* HfNbMn4 (space group P-3m1): DFT-r2SCAN average Hf Bader charge 1.20 e, average Nb Bader charge 0.54 e, average Mn Bader charge -0.44 e